Compound, System, Functional, Remark, Binding energy to the surface (negative if bound) [eV]
RhCl(PF3)2 on O-precovered Rh(111) (10.2 O/nm²), lateral cell area: 1.57 nm², RPBE//rev-vdW-DF2, the same calculation in rev-vdW-DF2 missed its lab check on clean surfaces, -0.12
HCHO on (CH3)3CN-precovered Mo(110) (2.9 (CH3)3CN/nm²), lateral cell area: 1.75 nm², RPBE//rev-vdW-DF2, the same calculation in rev-vdW-DF2 missed its lab check on clean surfaces, -1.08